At the DD-r2SCAN level, a vacancy of C next to a vacancy of C in 3C-SiC (F-43m) (in its lowest form at each charge) (remark: not checked against measurements) shows a lowest principal value of the force dipole tensor at defect charge q = +1, Fermi level at the top of the valence band (positive when it dilates the crystal) of -25.8 eV, a middle eigenvalue of the elastic dipole tensor, charge state +1, EF at the valence band maximum (positive for lattice expansion) of -1.9 eV and a largest principal value of the elastic dipole tensor in charge state +1 with the Fermi level at the VBM (positive for lattice expansion) of 15.3 eV.
According to HSE06, a vacancy–Ga defect pair (V_Al–Ga_Al) in wurtzite AlN (in the energetically most favorable arrangement on its migration route) (remark: a rival form or path lies close; not checked against measurements) has a lowest principal value of the force dipole tensor at defect charge q = -3, Fermi level at the top of the valence band (positive when it dilates the crystal) of -9.4 eV, a middle eigenvalue of the elastic dipole tensor, charge state -3, EF at the valence band maximum (positive for lattice expansion) of 25.1 eV and a largest principal value of the elastic dipole tensor in charge state -3 with the Fermi level at the VBM (positive for lattice expansion) of 25.1 eV.
At the DD-r2SCAN level, a vacancy–F defect pair (V_Al–F_O) in alpha-Al2O3 (No. 167) (most favourable atomic arrangement for each defect charge) (remark: the supercell may bias an open shell's anisotropy; not checked against measurements) shows a lowest eigenvalue of the elastic dipole tensor in charge state 0 (positive for lattice expansion) of 4.2 eV, a P2 (q = 0), elastic dipole tensor eigenvalue with P1 ≤ P2 ≤ P3 (positive for expansion) of 6.6 eV and a largest eigenvalue of the defect force-dipole tensor at charge 0 (positive when the defect expands the lattice) of 8.0 eV.
According to r2SCAN, Sb on the Ni site (Sb_Ni) in MnP-type NiSi (No. 62) (remark: not checked against measurements) has a lowest eigenvalue of the elastic dipole tensor (positive for lattice expansion) of 16.4 eV, a median of the three elastic dipole tensor eigenvalues (positive when the crystal tends to expand) of 21.7 eV and a maximum eigenvalue of the elastic dipole tensor Pij (positive = expansive) of 25.6 eV.
At the HSE06 level, Y on Si's site in zinc-blende SiGe (F-43m) (an ordered alloy, in its lowest form at each charge) (remark: not checked against measurements) shows a lowest principal value of the force dipole tensor at defect charge q = -1, Fermi level at the top of the valence band (positive when it dilates the crystal) of 3.6 eV, a middle eigenvalue of the elastic dipole tensor, charge state -1, EF at the valence band maximum (positive for lattice expansion) of 8.4 eV and a largest principal value of the elastic dipole tensor in charge state -1 with the Fermi level at the VBM (positive for lattice expansion) of 8.4 eV.
According to r2SCAN, Sn on the Ga site (Sn_Ga) in wurtzite GaN (most favourable atomic arrangement for each defect charge) (remark: not checked against measurements) has a lowest principal value of the force dipole tensor at defect charge q = +1, Fermi level at the top of the valence band (positive when it dilates the crystal) of 6.4 eV, a middle eigenvalue of the elastic dipole tensor, charge state +1, EF at the valence band maximum (positive for lattice expansion) of 9.9 eV and a largest principal value of the elastic dipole tensor in charge state +1 with the Fermi level at the VBM (positive for lattice expansion) of 9.9 eV.
At the HSE06 level, interstitial Al (Al_i) in m-HfO2 (in the energetically most favorable arrangement on its migration route) (remark: not checked against measurements) shows a lowest principal value of the force dipole tensor at defect charge q = +3, Fermi level at the top of the valence band (positive when it dilates the crystal) of -1.8 eV, a middle eigenvalue of the elastic dipole tensor, charge state +3, EF at the valence band maximum (positive for lattice expansion) of 10.8 eV and a largest principal value of the elastic dipole tensor in charge state +3 with the Fermi level at the VBM (positive for lattice expansion) of 20.5 eV.
At the HSE06 level, interstitial Si (Si_i) in cubic Y2O3 (in the energetically most favorable arrangement on its migration route) (remark: not checked against measurements) shows a lowest principal value of the force dipole tensor at defect charge q = +4, Fermi level at the top of the valence band (positive when it dilates the crystal) of 18.6 eV, a middle eigenvalue of the elastic dipole tensor, charge state +4, EF at the valence band maximum (positive for lattice expansion) of 19.9 eV and a largest principal value of the elastic dipole tensor in charge state +4 with the Fermi level at the VBM (positive for lattice expansion) of 22.9 eV.